First-principles data

[DD-r2SCANH] B1 N1 (space group P6₃/mmc): E_g^dir − E_g (DD-r2SCANH) = 0.75 eV